Simulation summary

Within transition-state theory on r2SCAN+rVV10 (no better than guessing on published processes), the initial uptake of HfCl4 after the inhibitor 1,3-dimethylimidazol-2-ylidene (100 Pa; a layer with a one-molecule gap in each cell wherever it stays, which leaves SiO2 with none) on bare Cu(111) as against amorphous SiO2 with 4.1 × 10¹⁴ OH/cm² (precursor pressure of 10 Pa) (remark: this method missed its lab check on sticking probabilities; first steps on ideal surfaces, not a film's selectivity; one patch of a glass that a learned potential made; the limits are for a further step that takes 1 s or no time; the slab has a lower form; this approach missed its lab check on selectivity; uptake on Cu(111) is rough; uptake on SiO2 may be too high) is found to have a lower bound on the base-10 logarithm of the uptake rate on Cu(111) relative to SiO2 at 250 °C of -3.7, a lower bound on the base-10 logarithm of the uptake rate on Cu(111) relative to SiO2 at 350 °C of -5.7, a log10(uptake rate on Cu(111) / uptake rate on SiO2) at 250 °C, upper limit of 0.0 and a log10(uptake rate on Cu(111) / uptake rate on SiO2) at 350 °C, upper limit of 0.0.